First-principles data

AgNO$_2$ (space group Imm2), p-type carriers | r²SCAN + SOC (remark: The undoped crystal's own electrons and holes change the coefficient by 10 μV/K or more up to 10¹⁸ per cm³ at 900 K, and the second set's often at heavier doping and lower temperature too. Those values hang on the gap, and on giving electrons and holes the same relaxation time. r2SCAN usually makes a gap too narrow. HSE06 gives these bands a gap of 2.65 eV) | thermoelectric power (TEP) at 300 K with doping of 1e+18 per cubic centimetre: 646 uV/K | thermoelectric power (TEP) at 300 K with doping of 1e+19 per cubic centimetre: 448 uV/K | thermoelectric power (TEP) at 300 K with doping of 1e+20 per cubic centimetre: 256 uV/K | thermoelectric power (TEP) at 300 K with doping of 1e+21 per cubic centimetre: 106 uV/K
MgAl6O10 (space group Cm) | r2SCAN meta-GGA | largest linear electro-optic coefficient: 0.12 pm/V | maximum electro-optic figure of merit n³r: 0.58 pm/V | maximum electro-optic figure of merit n³r/ε (ε along the field): 0.07 pm/V
Nb$_2$Co$_2$AlSb (space group I-42d) | r2SCAN meta-GGA | ε(0): 34.4
Pb$_3$SnTe$_4$ (space group P4/mmm), p-type carriers | r²SCAN + SOC (remark: The undoped crystal's own electrons and holes change the coefficient by 10 μV/K or more up to 10¹⁹ per cm³ at 300 K, up to 10¹⁹ at 600 K and up to 10²⁰ at 900 K, and the second set's often at heavier doping and lower temperature too. Those values, of which some even have their sign reversed, hang on the gap, and on giving electrons and holes the same relaxation time. r2SCAN usually makes a gap too narrow. HSE06 gives these bands a gap of 0.06 eV) | thermoelectric power (TEP) at 600 K with doping of 1e+18 per cubic centimetre: -3 uV/K | thermoelectric power (TEP) at 600 K with doping of 1e+19 per cubic centimetre: 73 uV/K | thermoelectric power (TEP) at 600 K with doping of 1e+20 per cubic centimetre: 173 uV/K | thermoelectric power (TEP) at 600 K with doping of 1e+21 per cubic centimetre: 72 uV/K
HfBe$_5$ (space group P6/mmm), p-type carriers | HSE06 + SOC | thermoelectric power (TEP) at 300 K with doping of 1e+18 per cubic centimetre: 10 uV/K | thermoelectric power (TEP) at 300 K with doping of 1e+19 per cubic centimetre: 10 uV/K | thermoelectric power (TEP) at 300 K with doping of 1e+20 per cubic centimetre: 10 uV/K | thermoelectric power (TEP) at 300 K with doping of 1e+21 per cubic centimetre: 9 uV/K
Zn2ScSbO6 (space group R3) | r2SCAN meta-GGA | energy above the convex hull: 8 meV/atom | cohesive energy of the solid: 4.84 eV/atom | density: 5.89 g cm⁻³ | E$_{form}$ (SOC): -2.177 eV/atom
Cu2CdSiSe2S2 (space group Fmm2), at 300 K | r2SCAN meta-GGA | median mean free path of heat-carrying phonons: 110 nm | median phonon group velocity (heat-carrying modes): 2.1 km/s | median phonon scattering time for heat-carrying modes: 34 ps
Sr$_3$NiPtO$_6$ (space group R-3c) | r²SCAN+U | S$_{11}$ + S$_{12}$ at 0 K: 4.19 1/TPa | s$_{13}$(0 K): -1.16 1/TPa | s$_{33}$(0 K): 4.74 1/TPa